Compound & Symmetry & System & Method & Remark & Result \\
\hline
CsRbNbCl$_{4}$Br$_{2}$ & I$\bar{4}$m2 & under uniaxial strain of +3% in the [001] direction & r2SCAN & - & average DOS within approximately ±0.2 eV of the Fermi level 1.208 states/eV per atom; energy difference ΔE with respect to the unstrained lattice 0.962 meV per atom; longitudinal stress in uniaxial tension (+) or compression (−) 0.397 GPa \\
HfTi2C2 & P3m1 & - & LAK & - & average DOS within approximately ±0.2 eV of the Fermi level 0.340 states/eV per atom \\
Y2Ni2CGe2 & C2/m & - & PBEsol & - & average DOS within approximately ±0.2 eV of the Fermi level 0.695 states/eV per atom \\
VSnS$_{2}$Se$_{2}$ & P$\bar{3}$m1 & - & r2SCAN & - & average DOS within approximately ±0.2 eV of the Fermi level 0.287 states/eV per atom; spin polarisation near the Fermi level 84.59 %; largest single-site spin moment (m$_{max}$) 1.389 μB \\
MnFe2Pt2Co5 & P4/mmm & - & r2SCAN & - & average DOS within approximately ±0.2 eV of the Fermi level 0.497 states/eV per atom; spin polarisation near the Fermi level -51.92 %; largest single-site spin moment (m$_{max}$) 3.524 μB \\
MgCd & Pmma & - & PBEsol & - & average DOS within approximately ±0.2 eV of the Fermi level 0.290 states/eV per atom; Fermi-surface average of v$_{F}$ 9.668 10⁵ m/s; Hill shear modulus 22.08 GPa; E$_{Hill}$ 57.92 GPa; VRH Poisson's ratio 0.311; longitudinal wave velocity of the polycrystalline aggregate 3.814 km s⁻¹ \\
HfMn$_{2}$Zn$_{3}$ & P4/mmm & lattice parameters set to HfTi$_{2}$Zn$_{3}$ values & HSEsol & - & average DOS within approximately ±0.2 eV of the Fermi level 0.369 states/eV per atom; spin polarisation near the Fermi level -4.58 %; largest single-site spin moment (m$_{max}$) 4.261 μB \\
Ti$_{5}$Ge & P$\bar{6}$2m & - & OFR2 & - & average DOS within approximately ±0.2 eV of the Fermi level 1.129 states/eV per atom \\
VPtSe2Te2 & P3m1 & - & PBEsol+SOC & - & average DOS within approximately ±0.2 eV of the Fermi level 0.541 states/eV per atom; largest single-site spin moment (m$_{max}$) 1.578 μB; maximum absolute local orbital moment 0.039 μB \\
CaAgTe$_{2}$ & P4/mmm & - & TPSS & - & average DOS within approximately ±0.2 eV of the Fermi level 0.513 states/eV per atom; Fermi-surface average of v$_{F}$ 5.033 10⁵ m/s \\
SnSeTe & C2/m & -1% biaxial strain in the (100) plane & r2SCAN & doubtful: the average over energy may be far from the value at the Fermi level itself, and can even change the other way & average DOS within approximately ±0.2 eV of the Fermi level 0.354 states/eV per atom \\
ZrTiFe2Ir2Ga2 & P-4m2 & - & LDA & - & average DOS within approximately ±0.2 eV of the Fermi level 0.214 states/eV per atom \\
La$_{6}$In$_{2}$C & Fm$\bar{3}$m & - & LDA & - & average DOS within approximately ±0.2 eV of the Fermi level 1.074 states/eV per atom \\
SrCaIrPtSn$_{4}$ & Amm2 & +1% biaxial (001) strain at constant perpendicular cell length & PBEsol & - & average DOS within approximately ±0.2 eV of the Fermi level 0.396 states/eV per atom; energy difference ΔE with respect to the unstrained lattice 2.942 meV per atom; average in-plane normal stress (+ tensile, − compressive) 1.962 GPa \\
Zr$_{2}$WS$_{2}$Se$_{4}$ & P3m1 & - & MS-PBEl & - & average DOS within approximately ±0.2 eV of the Fermi level 0.245 states/eV per atom \\
TaSe2 & Fmm2 & -2% biaxial strain in the (010) plane & HSE06+D3(BJ) & - & average DOS within approximately ±0.2 eV of the Fermi level 0.629 states/eV per atom; Fermi-surface average of v$_{F}$ 3.456 10⁵ m/s; energy difference ΔE with respect to the unstrained lattice 13.05 meV per atom; average in-plane normal stress (+ tensile, − compressive) -5.157 GPa \\
PdCo$_{2}$Pt$_{5}$Ni$_{2}$ & P2/m & under uniaxial strain of -2% in the [100] direction & vdW-DF2 & - & average DOS within approximately ±0.2 eV of the Fermi level 1.217 states/eV per atom; spin polarisation near the Fermi level -41.21 %; largest single-site spin moment (m$_{max}$) 1.799 μB \\
PtS$_{2}$F$_{2}$ & C2/m & - & r2SCAN-L & - & average DOS within approximately ±0.2 eV of the Fermi level 0.454 states/eV per atom \\
BaNiIrSi$_{2}$ & I$\bar{4}$m2 & - & LDA & - & average DOS within approximately ±0.2 eV of the Fermi level 0.575 states/eV per atom \\
ZnMn2CrO6 & R3 & - & SOGGA11 & doubtful: the average over energy may be far from the value at the Fermi level itself, and can even change the other way & average DOS within approximately ±0.2 eV of the Fermi level 0.308 states/eV per atom; spin polarisation near the Fermi level 76.24 % \\
TaZrSTe$_{3}$ & P3m1 & - & PBEsol & - & average DOS within approximately ±0.2 eV of the Fermi level 0.662 states/eV per atom \\
δ-Pd$_{2}$Al$_{3}$ & P$\bar{3}$m1 & under uniaxial strain of +1% in the [1$\bar{1}$00] direction & r2SCAN & - & average DOS within approximately ±0.2 eV of the Fermi level 0.213 states/eV per atom; energy difference ΔE with respect to the unstrained lattice 0.884 meV per atom; longitudinal stress in uniaxial tension (+) or compression (−) 1.781 GPa \\
InAl$_{2}$N$_{2}$Sb & P3m1 & - & PBEsol & - & average DOS within approximately ±0.2 eV of the Fermi level 0.228 states/eV per atom \\
BaLaPd$_{2}$P$_{2}$ & P$\bar{3}$m1 & biaxially strained by -3.6% in the (0001) plane & HSE06 & - & average DOS within approximately ±0.2 eV of the Fermi level 0.191 states/eV per atom \\
MnFe$_{2}$CoNi & Fmm2 & under uniaxial strain of -1% in the [010] direction & vdW-DF2 & - & average DOS within approximately ±0.2 eV of the Fermi level 1.265 states/eV per atom; spin polarisation near the Fermi level -2.60 %; largest single-site spin moment (m$_{max}$) 2.094 μB \\
BaCo$_{2}$Pb$_{2}$ & I4/mmm & - & PBEsol & - & average DOS within approximately ±0.2 eV of the Fermi level 0.766 states/eV per atom; spin polarisation near the Fermi level -0.13 %; largest single-site spin moment (m$_{max}$) 0.599 μB \\
RhSn2 & I4/mcm & +2% biaxial strain in the (110) plane & BLYP & - & average DOS within approximately ±0.2 eV of the Fermi level 0.434 states/eV per atom \\
TiCo$_{2}$Si$_{6}$ & P$\bar{3}$m1 & biaxially strained by -3% in the (11$\bar{2}$0) plane & PBEsol & - & average DOS within approximately ±0.2 eV of the Fermi level 0.364 states/eV per atom; energy difference ΔE with respect to the unstrained lattice 22.95 meV per atom; average in-plane normal stress (+ tensile, − compressive) -8.861 GPa \\
Ni3Tl2Se2 & R-3m & - & MS-PBEl & - & average DOS within approximately ±0.2 eV of the Fermi level 0.679 states/eV per atom \\
CuTi2Te4 & C2/m & - & r2SCAN+rVV10 & - & average DOS within approximately ±0.2 eV of the Fermi level 0.706 states/eV per atom \\
BaBiF$_{6}$ & R$\bar{3}$m & at a pressure of 4 GPa & PBEsol & - & average DOS within approximately ±0.2 eV of the Fermi level 0.398 states/eV per atom \\
MnPt7Si2 & I4/mmm & -3% uniaxial strain along [001] & PBEsol & - & average DOS within approximately ±0.2 eV of the Fermi level 0.427 states/eV per atom; spin polarisation near the Fermi level 9.44 %; largest single-site spin moment (m$_{max}$) 3.742 μB; energy difference ΔE with respect to the unstrained lattice 8.709 meV per atom; longitudinal stress in uniaxial tension (+) or compression (−) -6.149 GPa \\